Calculated properties

crystal  symmetry  system  method  remark  result
zinc-blende InP  F-43m  O on P's site, charge +1, no free-carrier scattering  r2SCAN + T-matrix and Boltzmann transport  this method missed its lab check on dopants that give free carriers; the defect's scattering is probably a little low; the change in the bonds probably reaches beyond the atoms calculated  phonon thermal conductivity at 300 K and a defect density of 1 × 10¹⁷ cm⁻³ 64.2 W m-1 K-1; 300 K lattice thermal conductivity at a defect density of 1E18 cm-3 63.7 W m-1 K-1; 300 K lattice thermal conductivity at a defect density of 1E19 cm-3 59.7 W m-1 K-1; κ_L at 300 K with 1 × 10²⁰ defects/cm³ 41.4 W m-1 K-1; κ_L at 300 K with 1 × 10²¹ defects/cm³ 19.5 W m-1 K-1
c-Si  -  substitutional thallium dopant (TlSi), charge -1, no free-carrier scattering, 1e20 defects/cm³  r2SCAN + T-matrix and Boltzmann transport  this method missed its lab check on dopants that give free carriers  lattice thermal conductivity at 300 K with defect scattering from the mass difference only 57.8 W m-1 K-1; κ_lat at 300 K with the defect modeled as a pure force-constant perturbation 121 W m-1 K-1
beta-Si3N4  P63/m  As on N's site, 6h N site, neutral, As relaxed off the site, 1e20 defects/cm³, averaged over directions  HSE06 (partly with r2SCAN force constants) + T-matrix and Boltzmann transport  the same calculation in r2SCAN missed its lab check; may not be converged in the phonon mesh; this method makes the pure crystal's conductivity far too high  lattice thermal conductivity (T = 300 K, boundary mean free path Λ_b = 20 nm) 17.4 W m-1 K-1; lattice thermal conductivity (T = 300 K, boundary mean free path Λ_b = 100 nm) 31.1 W m-1 K-1; lattice thermal conductivity (T = 300 K, boundary mean free path Λ_b = 1000 nm) 47.4 W m-1 K-1
ZnInGaO4  R3m  Sn on Ga's site, ordered model, charge +1, no free-carrier scattering, 1e20 defects/cm³  r2SCAN + T-matrix and Boltzmann transport  this method missed its lab check on dopants that give free carriers; the defect's scattering is probably a little low; the real, disordered material conducts heat much less well  phonon thermal conductivity normal to the c-axis at 300 K 25.2 W m-1 K-1; κ_L ∥ c at 300 K 19.0 W m-1 K-1
sapphire (Al2O3)  -  sulfur at the oxygen position (SO), neutral, 1e20 defects/cm³, averaged over directions  PBEsol (partly with r2SCAN force constants) + T-matrix and Boltzmann transport  the same calculation in r2SCAN missed its lab check  lattice thermal conductivity at 300 K with defect scattering from the mass difference only 35.4 W m-1 K-1; κ_lat at 300 K with the defect modeled as a pure force-constant perturbation 31.9 W m-1 K-1
monoclinic ZrO2  P21/c  zinc at the zirconium position (ZnZr), charge -2, no free-carrier scattering, 1e20 defects/cm³, averaged over directions  HSE06 (partly with r2SCAN force constants) + T-matrix and Boltzmann transport  the same calculation in r2SCAN missed its lab check on dopants that give free carriers; the defect's scattering is probably a little low; the host's anharmonic force constants fit less well than usual  κ_lat at 300 K with the defect modeled as a pure force-constant perturbation 8.50 W m-1 K-1
3C-SiC  F-43m  hafnium at the carbon position (HfC), charge +2, Hf relaxed off the site, like an interstitial beside a vacancy, no free-carrier scattering, 1e20 defects/cm³  r2SCAN + T-matrix and Boltzmann transport  this method missed its lab check on dopants that give free carriers; the defect's scattering is probably a little low; may not be converged in the phonon mesh  lattice thermal conductivity (T = 300 K, boundary mean free path Λ_b = 20 nm) 22.9 W m-1 K-1; lattice thermal conductivity (T = 300 K, boundary mean free path Λ_b = 100 nm) 39.3 W m-1 K-1; lattice thermal conductivity (T = 300 K, boundary mean free path Λ_b = 1000 nm) 53.8 W m-1 K-1
wurtzite AlN  P63mc  Ba on Al's site, charge -1, no free-carrier scattering, 1e20 defects/cm³  r2SCAN + T-matrix and Boltzmann transport  this method missed its lab check on dopants that give free carriers; the defect's scattering is probably a little low  phonon thermal conductivity normal to the c-axis at 300 K 98.4 W m-1 K-1; κ_L ∥ c at 300 K 104 W m-1 K-1
diamond (C)  -  substitutional ruthenium dopant (RuC), neutral, 1e20 defects/cm³  r2SCAN + T-matrix and Boltzmann transport  this method missed its lab check  lattice thermal conductivity (T = 300 K, boundary mean free path Λ_b = 20 nm) 63.4 W m-1 K-1; lattice thermal conductivity (T = 300 K, boundary mean free path Λ_b = 100 nm) 175 W m-1 K-1; lattice thermal conductivity (T = 300 K, boundary mean free path Λ_b = 1000 nm) 334 W m-1 K-1
wurtzite GaN  -  fluorine at the nitrogen position (FN), charge +2, no free-carrier scattering, 1e20 defects/cm³, averaged over directions  PBEsol (partly with r2SCAN force constants) + T-matrix and Boltzmann transport  the same calculation in r2SCAN missed its lab check on dopants that give free carriers  lattice thermal conductivity at 300 K with defect scattering from the mass difference only 224 W m-1 K-1
zinc-blende GaSb  F-43m  P on Ga's site, neutral  PBEsol (partly with r2SCAN force constants) + T-matrix and Boltzmann transport  the same calculation in r2SCAN missed its lab check; rough, as its electronic state depends on the k-points; the host's gap nearly or wholly closes in this functional; the force constants are rough  phonon thermal conductivity at 300 K and a defect density of 1 × 10¹⁷ cm⁻³ 29.6 W m-1 K-1; 300 K lattice thermal conductivity at a defect density of 1E18 cm-3 27.4 W m-1 K-1; 300 K lattice thermal conductivity at a defect density of 1E19 cm-3 20.2 W m-1 K-1; κ_L at 300 K with 1 × 10²⁰ defects/cm³ 11.1 W m-1 K-1; κ_L at 300 K with 1 × 10²¹ defects/cm³ 4.16 W m-1 K-1
zinc-blende GeSi  F-43m  V on Ge's site, ordered model, charge -1, 2 unpaired electrons, no free-carrier scattering, 1e20 defects/cm³  PBEsol (partly with r2SCAN force constants) + T-matrix and Boltzmann transport  the same calculation in r2SCAN missed its lab check on dopants that give free carriers; leaves out scattering by the defect's spin or reorientation; from a small supercell, whose images affect the defect strongly; the real, disordered material conducts heat much less well  lattice thermal conductivity (T = 300 K, boundary mean free path Λ_b = 20 nm) 7.10 W m-1 K-1; lattice thermal conductivity (T = 300 K, boundary mean free path Λ_b = 100 nm) 14.2 W m-1 K-1; lattice thermal conductivity (T = 300 K, boundary mean free path Λ_b = 1000 nm) 25.4 W m-1 K-1